We ran r²SCAN on CdSe (P63mc) (wurtzite structure, in shear on (10-10) along [-12-10], other stresses relaxed) (remark: not checked against measurements) and found that its engineering shear strain at the peak stress is 28 %.

When tantalum nitride (TaN) (P-62m, #189) (ε-phase structure, in shear on (11-20) along [0001], other stresses relaxed) is calculated with r²SCAN (remark: not checked against measurements), the engineering shear strain at the peak stress is 17.5 %.

We ran GGA-PBEsol on zirconium carbide (ZrC) (Fm-3m, #225) (in shear on (001) along [110], other stresses relaxed) (remark: not checked against measurements) and found that its engineering shear strain at the peak stress is 28 %.

When HfO2 (Pca21) (polar orthorhombic structure, axes b < c < a, in shear on (001) along [100], other stresses relaxed) is calculated with r²SCAN (remark: not checked against measurements; the functionals may not fail in the same way; the crystal gives way abruptly), the engineering shear strain at the peak stress is 7.4 %.